Calculations on the band of the Si-O stretch of OH bonded to Si (mixed with the bend of OH bonded to Si; motion of the slab's own bonds; 6 modes per cell) at the reacting site before the step Mo(CO)6 → Mo(CO)5* + CO on α-cristobalite SiO2(101) with 4.9 single silanols per nm² (1.6 nm² cell) with rev-vdW-DF2 (remark: such values missed their lab check in r2SCAN+rVV10) yield a harmonic wavenumber (intensity-weighted mean) of 893 cm-1.